surface reaction SiFI2(ads) → SiI2(ads) + F(ads) on C49-TiSi2(021) with Si termination (lattice parameters a < c < b) by harmonic transition-state theory on r²SCAN+rVV10//rev-vdW-DF2 (remark: the same calculation in rev-vdW-DF2 missed its lab check on barriers; the surface itself rearranges; only an estimate, as no saddle converged) -> log10 of the forward rate constant in s⁻¹ (200 °C) 5.1, log10 of the forward rate constant in s⁻¹ (300 °C) 6.5, log10 of the forward rate constant in s⁻¹ (400 °C) 7.4
*Si2H6 → *SiH3SiH2 + *H on Mo(110) predosed with chlorine to 5.3 atoms nm⁻², surface cell area 1.12 nm² by harmonic transition-state theory on RPBE//rev-vdW-DF2 (remark: an adsorbate has partly split; it may split as it lands) -> log10 of the forward rate constant in s⁻¹ (200 °C) 12.1, log10 of the forward rate constant in s⁻¹ (300 °C) 12.3, log10 of the forward rate constant in s⁻¹ (400 °C) 12.5
the reaction SiCl2F* → SiCl2* + F* on Mo/Si-terminated tetragonal MoSi2(110) by harmonic transition-state theory on RPBE//rev-vdW-DF2 (remark: no saddle was found on the path) -> log10 of the forward rate constant in s⁻¹ (200 °C) 9.3, log10 of the forward rate constant in s⁻¹ (300 °C) 10.2, log10 of the forward rate constant in s⁻¹ (400 °C) 10.7, log10 of the backward rate constant in s⁻¹ (300 °C, per site at unit coverages) 12.6
H-transfer step from adsorbed CH3C(CH)CH3 to the Ru(0001) surface, CH3C(CH)CH3* → CH3C(C)CH3* + H* by harmonic transition-state theory on optB88-vdW//rev-vdW-DF2 (remark: the same calculation in rev-vdW-DF2 missed its lab check on barriers) -> log10 of the forward rate constant in s⁻¹ (200 °C) 12.6, log10 of the forward rate constant in s⁻¹ (300 °C) 12.8, log10 of the forward rate constant in s⁻¹ (400 °C) 12.9, log10 of the backward rate constant in s⁻¹ (300 °C, per site at unit coverages) 7.5
bond scission in adsorbed CH2NCH yielding CH2NC* + H* on the Ni/Si termination of NiSi(010) (Miller indices for b < a < c) by harmonic transition-state theory on RPBE//rev-vdW-DF2 -> log10 of the forward rate constant in s⁻¹ (200 °C) 1.4, log10 of the forward rate constant in s⁻¹ (300 °C) 3.5, log10 of the forward rate constant in s⁻¹ (400 °C) 5.0, log10 of the backward rate constant in s⁻¹ (300 °C, per site at unit coverages) 5.5
SiHCl2* → SiCl2* + H* on the Si-terminated NbSi2(10-12) surface by harmonic transition-state theory on RPBE//rev-vdW-DF2 -> log10 of the forward rate constant in s⁻¹ (200 °C) 10.6, log10 of the forward rate constant in s⁻¹ (300 °C) 11.1, log10 of the forward rate constant in s⁻¹ (400 °C) 11.5, log10 of the backward rate constant in s⁻¹ (300 °C, per site at unit coverages) 8.3
O-transfer step from adsorbed CH3C(CH3)(O)N to the Cu(111) surface, CH3C(CH3)(O)N* → CH3C(CH3)N* + O* by harmonic transition-state theory on rev-vdW-DF2 (remark: this method missed its lab check on barriers) -> log10 of the forward rate constant in s⁻¹ (200 °C) 11.4, log10 of the forward rate constant in s⁻¹ (300 °C) 11.7, log10 of the forward rate constant in s⁻¹ (400 °C) 12.0, log10 of the backward rate constant in s⁻¹ (300 °C, per site at unit coverages) 4.7
CHCHCHC* + O* → CCHCHC* + OH* step on the (111) surface of Rh by harmonic transition-state theory on rev-vdW-DF2 (remark: this method missed its lab check on barriers) -> log10 of the forward rate constant in s⁻¹ (200 °C, per site at unit coverages) 0.1, log10 of the forward rate constant in s⁻¹ (300 °C, per site at unit coverages) 2.4, log10 of the forward rate constant in s⁻¹ (400 °C, per site at unit coverages) 4.1, log10 of the backward rate constant in s⁻¹ (300 °C, per site at unit coverages) 2.4
reaction cyclo[C(CH2CH3)(Si)CHCHCHCH]* → (EtCp)* + Si* on Si-terminated CoSi2(111) by harmonic transition-state theory on r²SCAN+rVV10//rev-vdW-DF2 (remark: the same calculation in rev-vdW-DF2 missed its lab check on barriers) -> log10 of the forward rate constant in s⁻¹ (200 °C) 3.6, log10 of the forward rate constant in s⁻¹ (300 °C) 5.2, log10 of the forward rate constant in s⁻¹ (400 °C) 6.3, log10 of the backward rate constant in s⁻¹ (300 °C, per site at unit coverages) 5.2
dissociation of CH3C(C)(CH2)NH2* into CH3C(C)CH2* and NH2* on Mo/N-terminated β-Mo2N(001) by harmonic transition-state theory on optB88-vdW//rev-vdW-DF2 (remark: the same calculation in rev-vdW-DF2 missed its lab check on barriers) -> log10 of the forward rate constant in s⁻¹ (200 °C) 5.4, log10 of the forward rate constant in s⁻¹ (300 °C) 7.0, log10 of the forward rate constant in s⁻¹ (400 °C) 8.2, log10 of the backward rate constant in s⁻¹ (300 °C, per site at unit coverages) 0.8
reaction Ir(EtCp)* + O* → Ir(cyclo[C(CHCH3)CHCHCHCH])* + OH* on Ir(111) by harmonic transition-state theory on RPBE//rev-vdW-DF2 -> log10 of the forward rate constant in s⁻¹ (200 °C, per site at unit coverages) 0.6, log10 of the forward rate constant in s⁻¹ (300 °C, per site at unit coverages) 2.7, log10 of the forward rate constant in s⁻¹ (400 °C, per site at unit coverages) 4.2, log10 of the backward rate constant in s⁻¹ (300 °C, per site at unit coverages) 10.4
the reaction Al(Me-amd)(CH3)* → Al(Me-amd)* + CH3* on Al/Ni-terminated NiAl(110), Me-amd: N,N'-dimethylacetamidinate by harmonic transition-state theory on optB88-vdW//rev-vdW-DF2 (remark: the same calculation in rev-vdW-DF2 missed its lab check on barriers) -> log10 of the forward rate constant in s⁻¹ (200 °C) 3.6, log10 of the forward rate constant in s⁻¹ (300 °C) 5.2, log10 of the forward rate constant in s⁻¹ (400 °C) 6.4, log10 of the backward rate constant in s⁻¹ (300 °C, per site at unit coverages) 11.0